DFT results

1. D019 MgCd3 (space group No. 194), DFT-r2SCAN optimised crystal structure: HSE06 + Boltzmann transport with a constant relaxation time (remark: the same calculation in r2SCAN missed its lab check on Hall coefficients for a constant mean free path) ordinary low-field Hall coefficient RH for B ∥ a at 295 K (negative for electrons) 1.65 ×10⁻¹⁰ m³/C, ordinary Hall coefficient R0 in the low-field limit (T = 295 K, H ∥ c, negative for electrons) 0.298 ×10⁻¹⁰ m³/C, 295 K ordinary Hall coeff. (low field, avg. over directions, − for electrons, + for holes) 1.20 ×10⁻¹⁰ m³/C
2. EtI adsorbed on hydroxylated monoclinic ZrO2(-111), with 4.5 bridging OH per nm², molecular adsorption, coverage 0.75 nm⁻²: HSE06-D3//r2SCAN+rVV10 (remark: not checked against measurements) adsorption energy, negative when adsorption is favourable -0.91 eV
3. 4H-SiC, substitutional Te on the C site, 1×10²⁰ cm⁻³ defects of charge +2 on quasi-cubic C sites of the 4H lattice, at 300 K within the RTA, ignoring scattering by free carriers: PBEsol (partly with r2SCAN force constants) + T-matrix and Boltzmann transport (remark: the same calculation in r2SCAN missed its lab check on dopants that give free carriers; the defect's scattering is probably a little low; from a small supercell, whose images affect the defect strongly) phonon frequency at 50% cumulative lattice thermal conductivity 2.6 THz, phonon MFP Λ at κ_cum/κL = 50% 240 nm
4. bare Ru(0001), tetrakis(dimethylamido)hafnium adsorbed on a full inhibitor layer of benzaldehyde (bound by benzaldehyde → C7H5O* + ½ H2; 2.5 per nm²), 1.57 nm² cell: r2SCAN+rVV10 (remark: not checked against measurements) molecular adsorption energy (negative if bound) -0.94 eV
5. transition state of the gas-phase abstraction Ru(chd)(CO)3 + NH2 → Ru(cyclo[CH2CHCHCHCHCH])(CO)3 + NH3, doublet path; chd: 1,3-cyclohexadiene: ωB97X-D3(BJ) magnitude of the imaginary vibrational frequency 1446 cm-1, sum of Hirshfeld charges on the atoms of the first reactant 0.08 e, sum of atomic spin populations over the first reactant 0.42
6. amorphous Ga2O3, O atom (neighbours Ga at 1.87 Å (which has 4 O), Ga at 1.91 Å (4 O), Ga at 1.94 Å (4 O); 2.06 Å from the defect) at an O vacancy (charge +2; the missing O was bonded to 3 Ga; nearest metals Ga at 1.9 Å, Ga at 2.0 Å, Ga at 2.1 Å, Ga at 2.7 Å and Ga at 2.9 Å): HSE06 on r2SCAN geometries (remark: such values missed their lab check; a learned potential made the glass) ¹⁷O NMR quadrupolar coupling parameter C_Q 7.12 MHz, EFG tensor asymmetry 0.17
7. NiAl (401) surface (space group No. 221), off-axis (100) (Al termination), non-reconstructed, step termination of lowest PBEsol energy at midpoint μ, min. coordination 8 at Al, aluminum deficiency of 0.5 atoms/period after accounting for bulk and terraces: RPBE on rescaled PBEsol geometries (remark: not checked against measurements) γ_surf (chemical potentials midway between the pure elements' limits) 1.79 J m⁻²
8. Ir (space group No. 225), tensile loading in the [221] direction, uniaxial stress state: GGA-PBEsol (remark: past the first instability in r2SCAN) true tensile stress at 12.5% strain 33.3 GPa
9. perovskite SrHfO3 with 1 N for O and 1 F for O in 8 formula units, lowest arrangement found, stress-free, space group P1, pseudocubic axes a ≤ b ≤ c: PBEsol on r2SCAN+rVV10 geometries (remark: not checked against measurements) average a-axis dynamical effective charge of fluorine -1.24 e, bb component of the Born effective charge tensor averaged over F sites -1.26 e, average Born effective charge of F along the c axis -2.80 e
10. HF-facilitated water attack on cluster-modeled SiGe (Ge(SiH3)(OH)2-SiH3) with Ge-Si bond rupture in an aqueous medium, explicit solvation by 3 extra waters, 1 molar etchant, direct channel, not via an adduct: ωB97M-V/SMD//B3LYP-D4 (remark: this method missed its lab check; ωB97M-V's barriers for Ge and SiGe are far above those from measured etch rates) gas-phase electronic contribution to ΔG‡ at 25 °C 121.3 kJ mol⁻¹, implicit solvation term in ΔG‡ (25 °C) -14.2 kJ mol⁻¹, ΔZPVE term in ΔG‡ (25 °C) 0.7 kJ mol⁻¹, thermal enthalpy contribution to the Gibbs free energy of activation at 25 °C -3.1 kJ mol⁻¹, entropic barrier −TΔS‡ at 25 °C 57.6 kJ mol⁻¹
11. AlCl(AsH3)⁻(g) → AlCl⁻(g) + AsH3(g): ωB97M-V//ωB97X-D3(BJ) (remark: not checked against measurements) E_diss at 0 K 0.12 eV
12. amorphous InGaZnO4, H atom (of a hydroxyl; nearest O at 0.982 and 1.86 Å; its O has Ga at 2.00 Å (which has 5 O), In at 2.28 Å (5 O)) at interstitial H (charge +1; as a hydroxyl; nearest metals Ga at 2.4 Å, In at 2.6 Å, Ga at 2.8 Å, Ga at 2.9 Å and Zn at 3.0 Å): LAK on r2SCAN geometries (remark: such values missed their lab check, which had only other elements; a learned potential made the glass; includes a lasting rearrangement of the glass) C_Q (e²qQ/h) of ²H 0.240 MHz, EFG tensor asymmetry 0.10
13. a single Co adatom on Cu(100) with Ni in a quarter of its top layer: transition-state theory on PBEsol with r2SCAN+rVV10's prefactor (remark: not checked against measurements; the added element's arrangement is assumed; the prefactor is assumed, and may be tenfold off) Γex per path for adatom exchange with a surface atom at 25 °C 0.0086 s⁻¹, Γex per path for adatom exchange with a surface atom at 100 °C 7.6 s⁻¹, Γex per path for adatom exchange with a surface atom at 250 °C 17000 s⁻¹, Γex per path for adatom exchange with a surface atom at 400 °C 1.3e+06 s⁻¹
14. the gas-phase reaction [BMe2Et]2 → 2 BMe2Et: r2SCAN-D4//PBE0-D3(BJ) (remark: not checked against measurements; the dimer is a loose pair) dissociation enthalpy (T = 298 K) 10.4 kJ mol⁻¹
15. a-HfO2 with an OH site density of 6.7 sites/nm², reaction O-H* + RuCp2 → O-Ru(C5H5)* + CpH (RuCp2 = bis(cyclopentadienyl)ruthenium), A = 1.19 nm², P = 10 Pa: transition-state theory on r2SCAN+rVV10 (remark: this method missed its lab check on sticking probabilities; one patch of a glass that a learned potential made) Arrhenius activation energy of the reaction from the adsorbed state at 250 °C 2.07 eV, log10 of the attempt frequency for reaction from the adsorbed state in s⁻¹ at 250 °C 11.8, log10 of the first-order rate constant for reaction of the adsorbed species, in s⁻¹, at 250 °C -8.2, log10 of the rate constant of the reverse reaction in s⁻¹ at 250 °C 6.5, log10 of the reaction probability per impingement at T = 250 °C -15.3
16. aqueous-phase oxidation of In(OH)2(H2O)-AsH2 (a model cluster for InAs) with H2O2 at the In-As bond, stepwise oxidative pathway, 1 M etchant, 3 added explicit waters: B3LYP-D4/C-PCM (remark: this method missed its lab check; B3LYP-D4 and ωB97M-V disagree, so the saddle may be misplaced; the metal has fewer neighbors than in many solids, so may react far more easily than its film; the metal may hold too few waters; ωB97M-V's barriers on metals are below measured ones) ΔG at 25 °C from the lower to the upper of the two points defining the ωB97M-V barrier 95.5 kJ mol⁻¹